First-principles data

GaZnRhIr in #216 / DFT-LDA / density of electronic states g(E) within roughly 0.2 eV on either side of the Fermi level: 0.242 states/eV per atom / Fermi velocity averaged over the Fermi surface: 9.169 10⁵ m/s / G_VRH: 112.1 GPa / VRH Young's modulus: 292.6 GPa / C11: 362.6 GPa / C12: 194.7 GPa
YPd2Sn2 in I4/mmm / WC / theoretical Eg: 0.0 eV
C₂H₆Hg in #14, under an applied pressure of 1.5 GPa / rVV10 (remark: doubtful) / hole effective mass (harmonic mean over directions): 1.665 m_0
Cd₂PbSTe₂ in #44 / DD-PBE0 / theoretical direct band gap: 1.846 eV
Ca₆SO₂I₆ in #162 / HSE06+D3(BJ) / frequency of the lowest Γ-point optical mode (negative values denote imaginary frequencies): 41.99 cm^-1
ordered Hf₀.₂₅Ti₀.₇₅O₂ in #166 / r2SCAN meta-GGA / density: 6.488 g/cm³ / ⟨dNN⟩: 2.053 Å / unit-cell parameter a: 3.465 Å / lattice parameter c: 33.24 Å / ⟨dNN⟩ (Ti site, 8-fold coordination): 2.088 Å
Ca₄O₂TeSe in #38 / SG4 / volume: 22 A^3/atom
Co₂GdGe₂ in #139 / PBEsol+U / net magnetic moment μ: 0.0 μB per atom
BaPb in P-1 / SevenNet-0 (machine-learned potential) / volume: 41 A^3/atom
PdPt₂IrSi₄ in #6, +1% equibiaxial strain in (010) / r2SCAN meta-GGA / volume: 15 A^3/atom
Pb₂InLa₆ in #189 / r2SCAN meta-GGA / formation energy per atom: -0.6 eV per atom
Au₂MgSiS₂Se₂ in #5 / HSE12s (remark: doubtful: it relaxed to a cell whose proportions differ from the given one's by over 8%) / average electron effective mass: 0.55 m_0